## HfN [Fm-3m], Bi on Hf's site, rich limits set by the pure elements or spontaneous vacancies, ignoring other compounds
optB86b-vdW on r2SCAN geometries results
remark: not checked against measurements
solution energy (Hf-rich, Bi from bulk Bi): 7.32 eV
solution energy (N-rich, Bi from bulk Bi): 5.66 eV

## Re [P6_3/mmc], nitrogen interstitial defect, most favorable position, N 6-fold coordinated by Re, with respect to N in gaseous N2
RPBE on rescaled r2SCAN geometries results
remark: the same calculation in r2SCAN missed its lab check on heats of solution
solution energy (without zero-point energy): 0.69 eV
solution energy (with zero-point energy from r2SCAN): 0.73 eV

## TiSi2O6 glass, one CH4 molecule, at the minimum-energy site of one simulation cell, centre 3.24 Å from the closest atom of the guest-free glass, closest contact H···O = 2.45 Å
r2SCAN on r2SCAN+rVV10 geometries results
remark: not checked against measurements; a learned potential made the glass
solution energy (from the free gas, negative if bound): -0.07 eV

## Mo2N [I4_1/amd], hafnium dopant on a molybdenum site
PBEsol on r2SCAN geometries results
remark: not checked against measurements; the host's order may not be its lowest; the perfect host can distort, which makes this less sure; may not be converged with the cell's size
solution energy (against bulk Hf and bulk Mo): -1.91 eV

## Ni2Al3 [P-3m1], calcium dopant on a nickel site, chemical potentials bounded by the elemental phases or spontaneous vacancy formation, competing compounds not considered
DFT-r2SCAN results
remark: not checked against measurements
solution energy (Ni-rich, Ca from bulk Ca): 4.82 eV
solution energy (Al-rich, Ca from bulk Ca): 3.22 eV

## an extra In atom in amorphous HfO2, charge +1, Fermi level at mid-gap, mean over cells' lowest sites
HSE06 on r2SCAN geometries results
remark: not checked against measurements; a learned potential made the glass
solution energy (against a free In atom): -1.08 eV

## rhodium interstitial in amorphous Zr2Al2O7, q = +2, E_F = E_g/2 above the VBM, average of the lowest-energy sites of all cells
DD-PBE0 on r2SCAN geometries results
remark: not checked against measurements; a learned potential made the glass
solution energy (against a free Rh atom): -2.74 eV

## Ti2CN [I41/amd], Os on Ti's site, an ordered alloy
optB86b-vdW on r2SCAN geometries results
remark: not checked against measurements
solution energy (against bulk Os and bulk Ti): 4.55 eV

## IrO2 [P4_2/mnm], tin dopant on an iridium site
RPBE on r2SCAN geometries results
remark: not checked against measurements
solution energy (against bulk Sn and bulk Ir): -1.96 eV

## ZrB2 [P6/mmm], F trapped at a vacancy of Zr, F next to 1 B, including the vacancy's formation, F taken from HF with release of H2, removed Zr referred to the pure element
RPBE on rescaled r2SCAN geometries results
remark: not checked against measurements
solution energy (without zero-point energy): 7.77 eV
solution energy (with zero-point energy from r2SCAN): 7.73 eV

## an extra Au atom in amorphous Al2O3, charge -1, Fermi level at mid-gap, mean over cells' lowest sites
r2SCAN+rVV10 on r2SCAN geometries results
remark: not checked against measurements; a learned potential made the glass
solution energy (against bulk Au): 2.57 eV
solution energy (against a free Au atom): -1.25 eV

## RuTi [Pm-3m], beryllium dopant on a ruthenium site
DFT-r2SCAN results
remark: not checked against measurements
solution energy (against bulk Be and bulk Ru): 1.58 eV

## calcium interstitial in amorphous Zr2Al2O7, q = +2, E_F = E_g/2 above the VBM, average of the lowest-energy sites of all cells
DD-PBE0 on r2SCAN geometries results
remark: not checked against measurements; a learned potential made the glass
solution energy (against a free Ca atom): -6.03 eV

## MoC [P-6m2], gold dopant on a molybdenum site, chemical potentials bounded by the elemental phases or spontaneous vacancy formation, competing compounds not considered
RPBE on r2SCAN geometries results
remark: not checked against measurements
solution energy (Mo-rich, Au from bulk Au): 4.81 eV
solution energy (C-rich, Au from bulk Au): 4.45 eV

## RhAl [Pm-3m], palladium dopant on an aluminum site
optB86b-vdW on r2SCAN geometries results
remark: not checked against measurements; may not be converged with the cell's size
solution energy (against bulk Pd and bulk Al): 1.78 eV

## indium interstitial in amorphous Ru72B28, inserted into the largest voids, then relaxed, average over sites
PBEsol on r2SCAN geometries results
remark: not checked against measurements; a learned potential made the glass
solution energy (against bulk In): 1.59 eV